Task: estimate the LAK on r2SCAN geometries result for an O atom (neighbours Ga at 1.90 Å (which has 4 O), Ga at 1.91 Å (3 O), Ga at 1.94 Å (4 O); 2.68 Å from the defect) at an O vacancy holding one H (charge 0; as H on metal; the missing O was bonded to 2 Ga and 1 Zn; nearest metals Zn at 1.9 Å, Ga at 2.0 Å, Ga at 2.5 Å, Ga at 2.7 Å and Ga at 3.2 Å) in gallium zinc oxide (amorphous, 2 Ga per 1 Zn) (remark: a learned potential made the glass; this form is never the stable one in HSE06).
Answer: integrated s spin density within the atom's PAW sphere 0.008 electrons and p component of the local spin magnetization in the PAW sphere 0.072 electrons

Q: What does HSE06-D3(BJ) on r2SCAN+rVV10 geometries give for a vdW heterojunction of 1L HfSe2 on 1L ZrSe2 with antiparallel AbC-BaC stacking order (sites labeled bottom to top, uppercase for anions and lowercase for cations, strained to the same lattice parameter) (remark: not checked against measurements; sensitive to the layer spacing, which this method didn't relax)?
A: The relative energy ΔE (reference: AbC AcB stacking) is 3.45 meV per unit cell.

Task: estimate the r2SCAN-D4/SMD//B3LYP-D4 with 12 explicit outer waters result for the aqueous equilibrium [GeCl4(H2O)] + Cl⁻ ⇌ [GeCl5(H2O)]⁻ (remark: the same calculation in ωB97M-V/SMD missed its lab check; the method's mean absolute error on like measurements is 1.9 log units; a species often fell apart among outer waters).
Answer: log K for binding at 25 °C -0.6

Q: What does PBEsol on r2SCAN+rVV10 geometries give for an m-Hf0.5Zr0.5O2 (-111) slab in vacuum (P21/c, 6 cation layers) (Hf and Zr in alternate planes, bare, doped with 2 N for O and 1 O vacancy per 44 Å² cell, dopants in the middle layers) (remark: not checked against measurements)?
A: The energy to dissolve nitrogen, consuming NH3 and producing H2O is 2.943 eV per N and the unsigned change in vacuum-level step relative to the undoped film is 0.25 eV.

Q: What does BEEF-vdW on rescaled rev-vdW-DF2 geometries give for the δ-Ni2Si(100) slab in which one Ni atom 3.8 Å below the Ni-terminated surface is replaced by As (c > a > b cell setting, As does not stay on the site when relaxed) (remark: the same calculation in rev-vdW-DF2 missed its lab check on pure metals; the clean slab may be magnetic; a host atom moved far off its site)?
A: The E_f(As_Ni) vs. AsH3(g) − 3/2 H2(g) and FM solid Ni is 1.26 eV.

Q: What does ωB97X-D3(BJ) give for the reactant-side complex (gas-phase protolysis, MoO2Cl2 + HCOOH → MoO2(HCOO)Cl + HCl) (spin singlet)?
A: The H–Cl separation for the bond created by the reaction is 4.39 angstrom and the Mayer bond order of the H–Cl bond formed in the reaction is 0.00.

Q: What does LAK give for CaMgPd (Pnma) (r2SCAN structure, axes b < a < c)?
A: The ρλ along the a axis at constant λ is 16.1 ×10⁻¹⁶ Ω m², the ρλ along the b axis at constant λ is 14.2 ×10⁻¹⁶ Ω m², the ρ₀λ product along c (constant mean free path approximation) is 18.3 ×10⁻¹⁶ Ω m² and the resistivity scaling figure of merit ρλ (constant-λ approximation, from orientation-averaged σ) is 16.0 ×10⁻¹⁶ Ω m².

Q: What does PBEsol at r2SCAN's lattice give for a nitrogen interstitial (N_i) in wurtzite ZnO (No. 186) (charge +1, Cs symmetry, local vibrational mode: the 2nd highest of 2, mostly of atoms other than the defect's N, in a phonon gap) (remark: its lab check passed, but had no case like this)?
A: The harm. freq. is 334 cm^-1.

Task: estimate the ωB97M-V/SMD//B3LYP-D4 result for Sn-O bond breaking by HF(aq) in SnO2 modeled as a Sn(OH)3-OSn(OH)3 cluster (extra explicit waters: 3, etchant: 1 M, path: new group binds to the metal first) (remark: this method missed its lab check; includes the metal's uptake of water; the metal may hold too few waters; forms with a further bridge, which can be much lower, were left out).
Answer: complexation free energy at 25 °C (reactant complex minus separated reactants) -74.2 kJ mol⁻¹, G_rel of the 1st TS (Sn–F formation with 2-fold H transfer, 25 °C, separated reactants as reference) -57.3 kJ mol⁻¹, G_rel of the intermediate after coordination of a new non-water ligand to the metal and before bond cleavage (25 °C, reference: separated reactants) -115.9 kJ mol⁻¹, Gibbs free energy change ΔG on going from the separated reactants to the second TS (Sn–O scission) at 25 °C -67.0 kJ mol⁻¹ and ΔG(separated reactants → product complex) at 25 °C -85.3 kJ mol⁻¹

Task: estimate the HSE06 result for substitutional mercury on the silicon site (HgSi) in α-quartz SiO2 (overall spin moment 1 μB when the defect charge is +1, 0 μB when it is 0) (remark: it has rearranged away from the named sites; the same atoms are lower as another defect; such energies were too low in their lab check).
Answer: vertical transition energy for radiative electron capture, initial charge state +1 6.06 eV and E_abs for hole photoemission to the valence band from q = +1 (vertical) 1.77 eV

Task: estimate the harmonic transition-state theory on r2SCAN+rVV10//rev-vdW-DF2 result for the reaction C2* → 2 C* on Al/Sc-terminated Al3Sc(111) precovered with 13.8 Al per nm² (surface cell area 1.16 nm²) (remark: the same calculation in rev-vdW-DF2 missed its lab check on clean surfaces' barriers).
Answer: log₁₀ of the forward rate constant kf (s⁻¹) at 200 °C 9.9, log₁₀ of the forward rate constant kf (s⁻¹) at 300 °C 10.5, log₁₀ of the forward rate constant kf (s⁻¹) at 400 °C 10.9 and log10(k_rev/s⁻¹) at 300 °C, per site at unit coverages -0.1

Task: estimate the LAK ΔSCF on r2SCAN geometries result for the O atom (of those within 4 Å) whose 1s level changes most at an O vacancy holding one H (charge +1) in a-InGaZnO (In:Ga:Zn = 10:1:1) (remark: not checked against measurements; a learned potential made the glass).
Answer: 1σ scatter in ΔEB(O 1s) over 12 sites 0.34 eV

Q: What does HSE06 give for interstitial F in InGaZnO4 (P2/m) (with its cations ordered, in its lowest form at each charge) (remark: the same atoms are lower as another defect; the supercell may bias an open shell's anisotropy; not checked against measurements)?
A: The ΔEf (q = +1, EF = E_VBM) at a hydrostatic volume change ΔV/V0 = -1.5% is 211 meV, the ΔEf (q = +1, EF = E_VBM) at a hydrostatic volume change ΔV/V0 = +1.5% is -209 meV, the strain-induced shift in formation energy under -2% in-plane biaxial strain on (001), q = +1, EF = E_VBM is 326 meV, the strain-induced shift in formation energy under +2% in-plane biaxial strain on (001), q = +1, EF = E_VBM is -278 meV, the strain-induced shift in formation energy for charge state q = +1 with EF at the valence band maximum, uniaxial stress along [100], ε = -1% is 52 meV and the strain-induced shift in formation energy for charge state q = +1 with EF at the valence band maximum, uniaxial stress along [100], ε = +1% is -54 meV.

Task: estimate the PBEsol on HSE06 geometries result for an O vacancy with added F (charge +1; 0.1 Å into the amorphous HfO2 from the interface; nearest its centre are F at 0.0 Å, Si at 1.6 Å and Hf at 2.3 Å) in a stack of non-crystalline HfO2 layer over a non-crystalline SiO2 underlayer (remark: atoms' shifts narrowly missed their lab check; one small model of the interface).
Answer: initial-state contribution to the defect-induced O 1s binding-energy shift of an atom 2.8 Å from the defect's center 0.30 eV, initial-state contribution to the defect-induced O 1s binding-energy shift of an atom 3.1 Å from the defect's center 0.34 eV, initial-state contribution to the defect-induced Si 2p binding-energy shift of an atom 3.1 Å from the defect's center 0.51 eV, initial-state contribution to the defect-induced O 1s binding-energy shift of an atom 3.2 Å from the defect's center 0.20 eV, defect-induced initial-state O 1s binding-energy shift for one atom 3.3 Å from the defect center (lower-valued of 2 site types at that distance) 0.17 eV and initial-state O 1s core-level shift (CLS) in binding energy due to the defect for a single atom at 3.3 Å from its centre (higher in value of 2 inequivalent sites there) 0.34 eV

Task: estimate the CCSD(T)//ωB97X-D3(BJ) result for the gas-phase reaction e + TaOCl3 → TaCl3 + O⁺ + 2e (remark: not checked against measurements; a ground state's spin is unsure).
Answer: thermodynamic energy threshold E_thr at 0 K 21.67 eV

Task: estimate the PBEsol result for polar orthorhombic (Pca21) HfO2 with Gd on 12.5% of the cation sites and compensating vacancies on 3.12% of the O sites (stress-free, one quasi-random Hf28Gd4O62 cell, uniform polarization reversal with the polar and spacer layers swapping roles) (remark: the same calculation in r2SCAN+rVV10 missed its lab check; real films switch at far lower fields).
Answer: intrinsic Ec from the steepest slope of the path (forward) 9.1 MV/cm and backward-switching intrinsic Ec, from the steepest gradient of the energy–polarization path 2.0 MV/cm

Task: estimate the scalar-relativistic Hartree-Fock result for an isolated neutral Se–Pd atom pair (lowest-energy state found, with respect to the isolated atoms) (remark: not checked against measurements).
Answer: E_int at R = 0.3 Å 9614.0 eV, E_int at R = 0.4 Å 4536.1 eV, E_int at R = 0.45 Å 3244.6 eV, E_int at R = 0.5 Å 2304.7 eV, E_int at R = 0.6 Å 1250.5 eV and E_int at R = 0.7 Å 739.2 eV

Q: What does HISS give for oxygen vacancy in 4:2:3 amorphous In-Ga-Zn oxide (In:Ga:Zn cation ratio) (168-atom model no. 1, EF = E_CBM, chemical potential from ½O2) (remark: a learned potential made the glass; not checked against measurements)?
A: The minimum formation energy among the sites for charge 0 is 3.16 eV.

Q: What does harmonic transition-state theory on rev-vdW-DF2 give for the reaction SiClOCH(CH3)2* → SiOCH(CH3)2* + Cl* on Si-terminated C49-TiSi2(021) (axes a < c < b) (remark: this method missed its lab check on barriers; the surface itself rearranges; the barrier may be too low, as DFT didn't follow the whole path)?
A: The log₁₀ of the forward rate constant kf (s⁻¹) at 200 °C is 9.8, the log₁₀ of the forward rate constant kf (s⁻¹) at 300 °C is 10.3, the log₁₀ of the forward rate constant kf (s⁻¹) at 400 °C is 10.6 and the log10(k_rev/s⁻¹) at 300 °C, per site at unit coverages is 4.8.

Q: What does optB88-vdW//r2SCAN+rVV10 give for bis(ethylcyclopentadienyl)ruthenium adsorbed on AlN(0001), with NH2 on three in four of the top Al atoms and NH3 on the rest (1.00 nm² cell) (remark: not checked against measurements; crowded by its periodic images; the polar slab has an unscreened field)?
A: The molecular ΔE_ads (negative for binding) is -1.01 eV.

Q: What does harmonic transition-state theory on optB88-vdW//rev-vdW-DF2 give for SiCH3(ads) → CH3(ads) + Si(ads) on Al-terminated θ-phase CuAl2(001) (remark: the same calculation in rev-vdW-DF2 missed its lab check on barriers)?
A: The log₁₀ of the forward rate constant kf (s⁻¹) at 200 °C is 3.5, the log₁₀ of the forward rate constant kf (s⁻¹) at 300 °C is 5.1, the log₁₀ of the forward rate constant kf (s⁻¹) at 400 °C is 6.2 and the log10(k_rev/s⁻¹) at 300 °C, per site at unit coverages is 3.2.

Task: estimate the PBE0-D3(BJ)/SMD//B3LYP-D4 result for the splitting of the germanium model compound GeH2(OH)-GeH3 at the Ge-Ge bond by the HF2⁻ anion in water (3 added explicit waters, c(etchant) = 1 mol/L, associative path instead of the lowest path located) (remark: this method missed its lab check; ωB97M-V's barriers for Ge and SiGe are far above those from measured etch rates).
Answer: Gibbs free energy barrier at 25 °C (largest rise from the reactants or any preceding minimum) 125.1 kJ mol⁻¹

Task: estimate the r2SCAN on r2SCAN+rVV10 geometries result for an N atom (in C6H20N3Sn, which has no bond to the surface; bonded to 2 C and Sn) of reacted Sn(NMe2)4 (split into C6H20N3Sn (with H2 from the slab, with no bond to the surface) and C2H7N (with H from the slab, with no bond to the surface)) on (111)-oriented TiN with O on every N site of the next growth layer and H attached to one of every three such O atoms (coverage 1.08 × 10¹⁴ cm⁻²) (remark: an idealized termination; other products may be lower; the hole is probably overscreened in this small cell; a charge-transfer final state, so the main line may lie higher).
Answer: final-state partial charge on N from Bader analysis, including the charge of the core hole -1.20 e and increase in the adsorbate's Bader electron population with the core hole (an overestimate of the charge transfer) 0.49

Task: estimate the PBEsol result for La-doped polar orthorhombic HfO2 (Pca2₁) with La on 18.8% of cation sites and charge-compensating vacancies on 4.69% of O sites (fully relaxed, one Hf26La6O61 special quasirandom structure (SQS), single-domain, x_1 along the long axis and x_3 along P, with P referenced to fluorite) (remark: not checked against measurements; the polar phase is strongly distorted).
Answer: elastic stiffness coefficient c44 (Voigt notation) 74 GPa, elastic stiffness coefficient c55 (Voigt notation) 66 GPa and elastic stiffness coefficient c66 (Voigt notation) 68 GPa